Simulation summary

With PBE+D3(BJ), we obtain for a two-dimensional crystal of In2STe2 (remark: doubtful) a work function φ of 5.60 eV.
Calculations on rhombohedral Cs4CdNi3F12 (R-3m) ((0001) biaxial strain, ε_∥ = +3.6%, ε_⊥ = 0) with DFT-PBEsol (remark: doubtful) yield an electron band mass of 7.33 mₑ.
Calculations on orthorhombic Mo3WS8 (Imm2) with DFT-r2SCAN (remark: doubtful: it includes the strain energy of another functional's geometry) yield a ΔE_f of -0.95 eV atom⁻¹.
Calculations on trigonal SnSiS4 (P-3m1) with DFT (LDA) yield a ΔE_f of 0.21 eV atom⁻¹.
With DFT-HSE06, we obtain for monoclinic SnSi3O8 (C2/m) a computed E_g^dir of 5.315 eV.
With DFT-PBEsol, we obtain for rhombohedral InGaAl2O6 (R3) (-1.5% [11-20] uniaxial strain) a mean strain normal to the load axis of 0.459 %.
With rev-vdW-DF2, we obtain for ReCl6 (R-3) (at 6 GPa) an average DOS within approximately ±0.2 eV of the Fermi level of 0.617 states/eV per atom, a spin polarization ratio near the Fermi energy of 28.88 % and a largest local magnetic moment (spin contribution) of 0.583 μ_B.
Calculations on orthorhombic NbW2Mo3 (Cmm2) (-1.5% equibiaxial strain in (010)) with revPBE yield a computed band gap of 0.00 eV.